## rhombohedral F6 Mg1 Si1 in R-3, gap: HSE06, wavelength: 157, thickness: 500
r2SCAN with independent particles and HSE06's gap, at 157 nm results
refractive index at 157 nm (for photon energies below the direct gap): 1.42
birefringence Δn at 157 nm for a photon energy below the direct gap: 0.001